Compound, System, Functional, Magnetisation integrated within the Re's atomic spheres at t = 15.95 fs [μ_B], Magnetisation integrated within the Re's atomic spheres at t = 33.37 fs [μ_B], Magnetisation integrated within the Re's atomic spheres at t = 49.44 fs [μ_B], Magnetisation integrated within the Re's atomic spheres at t = 71.63 fs [μ_B], Magnetisation integrated within the Re's atomic spheres at t = 98.39 fs [μ_B], Magnetisation integrated within the Re's atomic spheres at t = 125.72 fs [μ_B]
bare Re(0001), "recoil ejection of Re from the surface, kick along the outward normal to the Re atom, which has 9 Re-Re bonds to the surface and is outermost, 0.79 nm² cell at 0 K, one trajectory after a recoil of 11.34 eV", r2SCAN molecular dynamics, 0.00, 2.26, 3.14, 3.96, 4.37, 4.59